Calculated properties

crystal & system & functional & remark & vacuum work function [eV] \\
\hline
Hf3NbSe8 & 2D form & PW91 & - & 5.14 \\
HfMoSe2Te2 & sheet & WC & doubtful & 5.03 \\
WTe2 & 2D form & MS2 & - & 4.57 \\
HfPtSe10 & 2D form & DFT (LDA) & - & 5.57 \\